DFT results

Compound & Space group & System & Method & Remark & Result & measured \\
\hline
BaIn$_2$O$_4$ & R$\bar{3}$m & - & rev-vdW-DF2 & - & bulk modulus B$_0$ 90 GPa & - \\
Fe$_5$Ge$_2$ & C2/m & no spin & vdW-DF-cx & - & mean density of states in a window of roughly ±0.2 eV centred on E$_F$ 1.413 states/eV per atom & - \\
HfTaV$_2$C$_4$ & C2/m & - & r2SCAN & - & shortest Hf–neighbor distance in the first coordination shell 2.245 Å; distance from hafnium to the furthest atom in its first coordination sphere 2.248 Å & - \\
AuAgNi$_6$In$_4$ & P3m1 & - & MACE-MPA-0 (machine-learned potential) & - & atomic volume 15 Å³/atom & - \\
ZnS & P4$_2$/mnm & - & DD-r²SCANH & - & calculated E$_g$ 3.9 eV & ZnS (β, zincblende, F-43m): band gap 3.84 eV \\
Au$_3$SbO$_4$ & P$\bar{4}$3n & - & vdW-DF3-opt2 & - & calculated E$_g$ 0.0 eV & - \\
ordered RbAl$_{0.5}$Ga$_{0.5}$S$_2$ & C2 & - & TASK & doubtful: the cell may not be fully relaxed & electron effective mass m* 2.22 m_0 & - \\
Al$_3$Y$_3$AgCuHg & P$\bar{6}$ & - & PET-MAD-S 1.6 (machine-learned potential) & - & arithmetic mean of the Voigt and Reuss shear moduli 40.41 GPa; Young's modulus (Voigt–Reuss–Hill average) 102.6 GPa; second-order elastic constant C$_{11}$ 115.6 GPa; second-order elastic constant C$_{12}$ 39.69 GPa; second-order elastic constant C$_{13}$ 62.20 GPa; second-order elastic constant C$_{33}$ 110.9 GPa & - \\